At the DFT-PBEsol level, Ti<sub>2</sub>SiGe<sub>3</sub> (space group C222) shows a longest distance from Ge to its first shell of neighbours of 3.299 Å. At the DFT (r2SCAN) level, HfGeTi2O8 (space group P2) (-1.2% biaxial strain in the (001) plane) shows a longest distance from Ge to its first shell of neighbours of 1.925 Å and a strain normal to the (001) plane of 1.552 %. According to DFT-PBEsol, Ni2GeSi (space group Pmm2) has a longest distance from Ge to its first shell of neighbours of 2.777 Å. According to DFT-PBEsol, W<sub>3</sub>GeSi<sub>5</sub> (space group Fmm2) (under 5 GPa pressure) has a longest distance from Ge to its first shell of neighbours of 2.636 Å and a change in volume of -2.104 %. At the DFT (r2SCAN) level, W<sub>3</sub>MoGeSi<sub>7</sub> (space group Amm2) ((010) plane strained biaxially by -3%) shows a longest distance from Ge to its first shell of neighbours of 2.632 Å and a strain normal to the (010) plane of 1.564 %. According to DFT-PBE, Ge<sub>5</sub>SiN<sub>8</sub> (space group Pm) (under 10 GPa pressure) has a longest distance from Ge to its first shell of neighbours of 1.868 Å and a change in volume of -4.859 %. At the DFT-PBE level, SnSi<sub>3</sub>Ge<sub>4</sub> (space group Amm2) ((001) plane strained biaxially by -2%) shows a longest distance from Ge to its first shell of neighbours of 2.590 Å and a strain normal to the (001) plane of 1.427 %. According to DFT (r2SCAN), Y<sub>2</sub>HfGeO<sub>7</sub> (space group Cm) (under 10 GPa pressure) has a longest distance from Ge to its first shell of neighbours of 1.918 Å and a change in volume of -6.719 %. According to DFT-PBEsol, Sn2GeSiO8 (space group Cmmm) (+1.2% uniaxial strain along [001]) has a longest distance from Ge to its first shell of neighbours of 1.977 Å and a mean transverse strain of -0.401 %. According to DFT-PBE, SiGe (space group Pmm2) ((001) plane strained biaxially by +1.6%) has a longest distance from Ge to its first shell of neighbours of 2.497 Å and a strain normal to the (001) plane of -1.142 %. At the DFT (r2SCAN) level, PtGe<sub>2</sub> (platinum digermanide) (space group Pnnm) ((001) plane strained biaxially by -1%) shows a longest distance from Ge to its first shell of neighbours of 2.529 Å and a strain normal to the (001) plane of 1.810 %. At the DFT-PBEsol level, Pt<sub>2</sub>GeSi (space group Pmn2<sub>1</sub>) (+0.75% [010] uniaxial strain) shows a longest distance from Ge to its first shell of neighbours of 2.957 Å and a mean transverse strain of -0.281 %. According to DFT-PBEsol, GeSi11 (space group Pmm2) (+2% uniaxial strain along [010]) has a longest distance from Ge to its first shell of neighbours of 2.421 Å and a mean transverse strain of -0.450 %. According to DFT-PBEsol, GeSi<sub>5</sub> (space group Imm2) has a longest distance from Ge to its first shell of neighbours of 2.400 Å. According to DFT-PBEsol, GeSi<sub>2</sub>O<sub>6</sub> (space group C2) (+2% [001] uniaxial strain) has a longest distance from Ge to its first shell of neighbours of 1.746 Å and a mean transverse strain of -0.379 %. According to DFT-PBEsol, Pb<sub>2</sub>GeSiO<sub>8</sub> (space group Cmm2) has a longest distance from Ge to its first shell of neighbours of 1.983 Å.